Calculated properties

Formula; Space group; Case; Functional; Remark; Result; lab value
Ga2PdMn(110) slab; P4/mmm; film thickness 5.9 Å; HSE06 hybrid DFT; doubtful: it includes the strain energy of another functional's geometry; specific surface energy 0.88 J m⁻²; -
Ga8CuMg2; Cmmm; Si_Ga (site 1 of 3), sublattice concentration 1/24; DFT (PBEsol); -; D(E) averaged from about 0.4 eV below to about 0.4 eV above E_F 0.370 states/eV per atom; -
HfScN; P3m1; Hf_Sc^0, pure-element reservoirs, 27-atom supercell; DFT (PBEsol); -; formation energy 0.07 eV; -
Cu2LaMg6; P4/mmm; Mg_La^0, 72-site supercell; HSEsol; -; D(E) averaged from about 0.4 eV below to about 0.4 eV above E_F 0.426 states/eV per atom; -
orthorhombic magnesium tetraboride (MgB4); Pnma; Cu incorporated on the B sublattice (6-fold site), 1 in 32; DFT (PBEsol); -; substitutional energy 2.78 eV; -
NiAs-type CoSb; P6_3/mmc; Bi_Sb, sublattice concentration 1/16; r2SCAN meta-GGA; -; D(E) averaged from about 0.4 eV below to about 0.4 eV above E_F 0.669 states/eV per atom; -
PtZr6Ge2; P31m; Pt_Ge^0, 27-site supercell; r2SCAN meta-GGA; -; "average outward displacement of the defect's nearest neighbors 0.033 angstrom; max. displacement of host atoms 0.221 angstrom"; -
Ni4CoFe5; P4/m; -; r2SCAN+rVV10; -; net spin moment 1.90 μB/atom; -
tetragonal HfSrO3; -; Y_Hf, sublattice concentration 1/6; CAM-B3LYP; -; net magnetic moment of the simulation cell (spin only) 1 μ_B; -
AlAu5Mn; P4/mmm; -; DFT (PBEsol); -; "D(E) averaged from about 0.4 eV below to about 0.4 eV above E_F 0.380 states/eV per atom; largest atomic spin magnetic moment 4.223 μ_B"; -
ZrPdIn2; P4/mmm; (110) surface, 4.5 Å film; HSE06 hybrid DFT; doubtful: it includes the strain energy of another functional's geometry; specific surface energy 1.21 J m⁻²; -
ordered Ca2Al1.5Ga0.5O5; Cm; -; DFT (PBEsol); -; formation energy -2.99 eV per atom; -
ordered MoS1.25Se0.5Te0.25; -; v_Mo^0 (next to 5 S and 1 Te) in a sheet, 36-site supercell; r2SCAN meta-GGA; doubtful; net magnetic moment of the simulation cell (spin only) 0.000 μ_B; -
Ge2N2O; Cm; -; HISS; -; "theoretical maximum gap around the Fermi energy 5.434 eV; theoretical electronic gap between occupied and empty levels 5.434 eV"; -
Ag5F6; C2/m; -; DFT (PBEsol); -; minimum interatomic distance 2.261 angstrom; -
Hf5AlPb2; I4/mcm; (101) surface, 12.3 Å film; HSE06 hybrid DFT; doubtful: it includes the strain energy of another functional's geometry; specific surface energy 1.63 J m⁻²; -
ZnSiP2; C2; -; DFT (PBEsol); -; m_e* 0.36 mₑ; ZnSiP2 (I-42d): electron mass 0.4 m_e (single crystal)
ZnRh2Ba; R3m; Rh_Zn^0, pure-element reservoirs, 32-atom supercell; PET-OMat-S (machine-learned potential); -; formation energy 1.10 eV; -
Al5CuNi2Ti2(100) slab; P4/mbm; film thickness 13.0 Å; HSE12; doubtful: it includes the strain energy of another functional's geometry; specific surface energy 2.07 J m⁻²; -
Ag7CuAu; Cm; -; r2SCAN meta-GGA; -; "crystallographic density D_x 11.21 g/cc; mean NN distance 2.775 angstrom; a-axis length 9.617 angstrom; length of lattice vector b 2.923 angstrom; c-axis lattice parameter 11.69 angstrom; β (conventional cell) 113.7 deg"; -
Y6Rh5Pd; Cmmm; (010) surface, 7.2 Å film; r2SCAN meta-GGA; -; "mean NN distance 2.890 angstrom; extent of the slab's atomic coordinates along the surface normal 5.004 angstrom; minimum interatomic distance 2.803 angstrom"; -
Fe4MnB2P; Fmmm; Cr_Mn, sublattice concentration 1/4; DFT (PBEsol); -; "a-axis length 7.668 angstrom; length of lattice vector b 7.677 angstrom; c-axis lattice parameter 10.04 angstrom; ⟨d⟩ from the doped site to its 4 NNs 2.172 angstrom; relative change in mean atomic volume -0.053 %"; -
Ga4IrFeY2; Amm2; -; HSE06 hybrid DFT; not the ground state; "D(E) averaged from about 0.2 eV below to about 0.2 eV above E_F 0.364 states/eV per atom; near-E_F spin polarization -14.32 %; largest atomic spin magnetic moment 3.093 μ_B"; -
RhCaGe2; C2/m; Ru_Rh, sublattice concentration 1/8; r2SCAN meta-GGA; -; "a-axis length 16.43 angstrom; length of lattice vector b 8.860 angstrom; c-axis lattice parameter 4.397 angstrom; ⟨d⟩ from the doped site to its 5 NNs 2.481 angstrom; relative change in mean atomic volume 0.130 %"; -
In2AlFe3Co6; Immm; -; r2SCAN meta-GGA; -; "crystallographic density D_x 8.593 g/cc; mean NN distance 2.473 angstrom; a-axis length 4.124 angstrom; length of lattice vector b 5.875 angstrom; c-axis lattice parameter 12.40 angstrom; avg. distance from Al to its 8 NNs 2.461 angstrom"; -
AgPt2Te3(0001) slab; P-3m1; film thickness 5.2 Å; HSE06 hybrid DFT; -; theoretical bandgap 0.80 eV; -
BeP2(001) slab; P2_1/c; film thickness 10.3 Å; HSEsol; doubtful: it includes the strain energy of another functional's geometry; specific surface energy 1.31 J m⁻²; -
Cs4CdNi3F12; R-3m; Pt substituting for Ni (site 1 of 2), 1 in 6; r2SCAN meta-GGA; -; "net magnetic moment of the simulation cell (spin only) 8 μ_B; largest atomic spin magnetic moment 1.750 μ_B"; -
PdFe4Nb; F-43m; Nb_Pd^0, 24-site supercell; r2SCAN-L; -; "D(E) averaged from about 0.4 eV below to about 0.4 eV above E_F 0.934 states/eV per atom; near-E_F spin polarization -20.61 %; net magnetic moment of the simulation cell (spin only) 28.33 μ_B; largest atomic spin magnetic moment 2.063 μ_B"; -
KCl3; P-1; Te_Cl (4-fold site), sublattice concentration 1/24; HSE06 hybrid DFT; -; "theoretical electronic gap between occupied and empty levels 1.556 eV; net magnetic moment of the simulation cell (spin only) 1 μ_B; largest atomic spin magnetic moment 0.593 μ_B"; -
Zn3La2Ba; P4/mmm; -; r2SCAN+SOC; -; D(E) averaged from about 0.4 eV below to about 0.4 eV above E_F 0.847 states/eV per atom; -
Sc5Ru4In; P4/mmm; -; HSE06 hybrid DFT; -; D(E) averaged from about 0.2 eV below to about 0.2 eV above E_F 0.426 states/eV per atom; -